First-principles data

Within PBEsol, intermetallic Fe3PtMn2 (Cmmm, No. 65) (remark: doubtful) is found to have a lowest Γ-point phonon frequency excluding acoustic modes (imaginary reported as negative) of 145.8 cm⁻¹.